First-principles data

Compound	System	Method	Remark	Barrier height from the separately adsorbed reactants [eV]
surface reaction NH2* + O* ⟶ NH* + OH* on the Mo(110) slab	-	r2SCAN+rVV10//rev-vdW-DF2	the same calculation in rev-vdW-DF2 missed its lab check	1.00
elementary step Me-amd_ads + NH3_ads → HMe-amd_ads + NH2_ads on the (0001) facet of Ru	HMe-amd: N,N'-dimethylacetamidine, Me-amd: N,N'-dimethylacetamidinate	rev-vdW-DF2	this method missed its lab check	0.74